Computed values

## Si(100)-(2×1), with one Br on each dimer atom, one impact of a neutral 25 eV Ne atom, incident along the normal, on a line that passes 0.93 Å from Br 2.1 Å above the top and 0.70 Å from Si at the top, slab at 0 K, depths below the host's highest atom, negative above it
r²SCAN molecular dynamics results
remark: one trajectory, not a mean
depth of the projectile at t = 25.3 fs: -2.58 Å
depth of the projectile at t = 30.5 fs: -2.38 Å
depth of the projectile at t = 68.4 fs: -1.02 Å
depth of the projectile at t = 113.5 fs: -1.37 Å
depth of the projectile at t = 165.4 fs: -3.59 Å
depth of the projectile at t = 208.8 fs: -5.67 Å